Simulation summary

Calculations on TiAuZnSn [Pmmm] with vdW-DF yield a formation enthalpy of -0.21 eV per atom.
With WC, we obtain for Mg₃HgO₄ [P3m1] a formation enthalpy of -2.10 eV per atom.